First-principles data

compound; theory; remark; result
La2O2Te(101) [I4/mmm]/CaSO4(001) [Cmcm] heterojunction, lattice match 2; r2SCAN+rVV10 with HSE06 band edges; -; "band offset VBM(La2O2Te) − VBM(CaSO4) 4.41 eV; band offset CBM(La2O2Te) − CBM(CaSO4) -1.19 eV"
SnS(100) [Pnma]/LaAlO3(110) [Pm-3m] heterojunction; r2SCAN+rVV10 with HSE06 band edges; -; "band offset VBM(SnS) − VBM(LaAlO3) 2.93 eV; band offset CBM(SnS) − CBM(LaAlO3) -0.707 eV"
Ba3In2O6(001) [I4/mmm]/PbTe(100) [Fm-3m] heterojunction; r2SCAN+rVV10 with HSE06 band edges; -; "band offset VBM(Ba3In2O6) − VBM(PbTe) -1.69 eV; band offset CBM(Ba3In2O6) − CBM(PbTe) 0.0436 eV"
Fm-3m CrN(100) on P3121 Te(10-10); r2SCAN+rVV10 with HSE06 band edges; -; "band offset VBM(CrN) − VBM(Te) -0.567 eV; band offset CBM(CrN) − CBM(Te) 0.640 eV"
Na2Te(111) [Fm-3m]/GaSb(111)A [F-43m] heterojunction; r2SCAN+rVV10 with HSE06 band edges; -; "band offset VBM(Na2Te) − VBM(GaSb) -1.51 eV; band offset CBM(Na2Te) − CBM(GaSb) 0.594 eV"
Cu2O(110) [Pn-3m]/Sc2S3(001) [Fddd] heterojunction; r2SCAN+rVV10 with HSE06 band edges; -; "band offset VBM(Cu2O) − VBM(Sc2S3) 0.588 eV; band offset CBM(Cu2O) − CBM(Sc2S3) 0.608 eV"
ThO2(110) [Fm-3m]/Si(100) [Fd-3m] heterojunction, lattice match 4; r2SCAN+rVV10 with HSE06 band edges; -; "band offset VBM(ThO2) − VBM(Si) -3.70 eV; band offset CBM(ThO2) − CBM(Si) 1.21 eV"
I-42d AgAlTe2(101) on P4/nmm LaCuOS(102), fit 2; r2SCAN+rVV10 with HSE06 band edges; -; "band offset VBM(AgAlTe2) − VBM(LaCuOS) -0.427 eV; band offset CBM(AgAlTe2) − CBM(LaCuOS) -1.32 eV"
WSe2(0001) [P63/mmc]/Ge(100) [Fd-3m] heterojunction; r2SCAN+rVV10 with HSE06 band edges; -; "band offset VBM(WSe2) − VBM(Ge) -0.955 eV; band offset CBM(WSe2) − CBM(Ge) -0.210 eV"
Pnma GdGaO3(110) on R-3c Al2O3(01-12); r2SCAN+rVV10 with HSE06 band edges; 4f levels left out; "band offset VBM(GdGaO3) − VBM(Al2O3) -0.216 eV; band offset CBM(GdGaO3) − CBM(Al2O3) -2.59 eV"
P63mc CdSe(0001)A on Fm-3m Xe(111); r2SCAN+rVV10 with HSE06 band edges; -; "band offset VBM(CdSe) − VBM(Xe) 2.40 eV; band offset CBM(CdSe) − CBM(Xe) -3.11 eV"
MgGeAs2(100) [I-42d]/CuAlO2(01-12) [R-3m] heterojunction; r2SCAN+rVV10 with HSE06 band edges; -; "band offset VBM(MgGeAs2) − VBM(CuAlO2) 1.39 eV; band offset CBM(MgGeAs2) − CBM(CuAlO2) -0.593 eV"
ZnSe(110) [F-43m]/AgInS2(110) [I-42d] heterojunction; r2SCAN+rVV10 with HSE06 band edges; -; "band offset VBM(ZnSe) − VBM(AgInS2) 0.0814 eV; band offset CBM(ZnSe) − CBM(AgInS2) 0.969 eV"
BN(100) [F-43m]/Al2O3(11-23) [R-3c] heterojunction; r2SCAN+rVV10 with HSE06 band edges; -; "band offset VBM(BN) − VBM(Al2O3) 2.81 eV; band offset CBM(BN) − CBM(Al2O3) 0.411 eV"
P42/mnm Bi2MgO6(110) on Fd-3m Ge(110); r2SCAN+rVV10 with HSE06 band edges; -; "band offset VBM(Bi2MgO6) − VBM(Ge) -1.77 eV; band offset CBM(Bi2MgO6) − CBM(Ge) -1.37 eV"
GaN(10-10) [P63mc]/Na2PtO2(011) [Immm] heterojunction; r2SCAN+rVV10 with HSE06 band edges; -; "band offset VBM(GaN) − VBM(Na2PtO2) 0.338 eV; band offset CBM(GaN) − CBM(Na2PtO2) 0.349 eV"
R-3m GaGeTe(0001) on Cmc21 Cs2Se3(110); r2SCAN+rVV10 with HSE06 band edges; -; "band offset VBM(GaGeTe) − VBM(Cs2Se3) 0.0290 eV; band offset CBM(GaGeTe) − CBM(Cs2Se3) -0.805 eV"
Cu2GeSe3(010) [Cc]/Si(110) [Fd-3m] heterojunction; r2SCAN+rVV10 with HSE06 band edges; -; "band offset VBM(Cu2GeSe3) − VBM(Si) 0.288 eV; band offset CBM(Cu2GeSe3) − CBM(Si) -0.345 eV"
Ge2Sb2Te5(0001) [P-3m1]/ZrO2(101) [P42/nmc] heterojunction; r2SCAN+rVV10 with HSE06 band edges; -; "band offset VBM(Ge2Sb2Te5) − VBM(ZrO2) 3.55 eV; band offset CBM(Ge2Sb2Te5) − CBM(ZrO2) -1.81 eV"
Pnma GaO2H(100) on F-43m CdSe(110); r2SCAN+rVV10 with HSE06 band edges; -; "band offset VBM(GaO2H) − VBM(CdSe) -2.54 eV; band offset CBM(GaO2H) − CBM(CdSe) 1.59 eV"
InSb(110) [F-43m]/SrTiO3(110) [Pm-3m] heterojunction; r2SCAN+rVV10 with HSE06 band edges; -; "band offset VBM(InSb) − VBM(SrTiO3) 2.43 eV; band offset CBM(InSb) − CBM(SrTiO3) -0.816 eV"
CaCd2As2(0001) [P-3m1]/MgSe(100) [Fm-3m] heterojunction; r2SCAN+rVV10 with HSE06 band edges; -; "band offset VBM(CaCd2As2) − VBM(MgSe) 1.42 eV; band offset CBM(CaCd2As2) − CBM(MgSe) -0.210 eV"
Fm-3m SrF2(111) on Pmn21 Cu3AsS4(010); r2SCAN+rVV10 with HSE06 band edges; -; "band offset VBM(SrF2) − VBM(Cu3AsS4) -4.13 eV; band offset CBM(SrF2) − CBM(Cu3AsS4) 3.97 eV"
YScO3(100) [Pnma]/BaF2(110) [Fm-3m] heterojunction; r2SCAN+rVV10 with HSE06 band edges; -; "band offset VBM(YScO3) − VBM(BaF2) 3.02 eV; band offset CBM(YScO3) − CBM(BaF2) 0.487 eV"